First-principles data

compound	symmetry	system	method	result
Al3Ga2Sb3As2	R3m, no. 160	-	GGA-PBEsol	density ρ 4.602 g cm⁻³; average distance from each atom to its closest neighbor 2.549 angstrom; a 4.220 angstrom; unit-cell parameter c 51.63 angstrom; average nearest-neighbor distance at the 4-coordinate Sb site 2.627 angstrom
NaNbSe2	P6_3/mmc, no. 194	-	GGA-PBE	theoretical bandgap 0.5 eV
CoNi3Ge2Si2	Pm	+1.5% biaxial strain in the (001) plane, other dimensions held	r²SCAN	density of states within about 0.2 eV of the Fermi energy 0.275 states/eV per atom
Pt4PdNi3Si8	Pm, no. 6	-1.6% biaxial strain in the (001) plane	LDA	density of states within about 0.4 eV of the Fermi energy 0.266 states/eV per atom; energy relative to the unstrained structure 6.779 meV per atom; average in-plane normal stress (+ tensile, − compressive) -4.870 GPa
InAl3Se6	Cm, no. 8	-	MACE-MPA-0 (machine-learned potential)	volume per atom 24 A^3/atom
SnSiGe2	I-42d, no. 122	+3% biaxial strain in the (001) plane, other dimensions held	GFN1-xTB (tight binding)	energy relative to the unstrained structure 21.16 meV per atom; average in-plane normal stress (+ tensile, − compressive) 4.112 GPa
InGa2Al3P6	Cm, no. 8	-1.6% uniaxial strain along [001]	GGA-PBEsol	volume per atom 21 A^3/atom
arsenic pentafluoride	I4/m, no. 87	+1.6% biaxial strain in the (001) plane	r²SCAN+D4	theoretical lowest direct bandgap 5.303 eV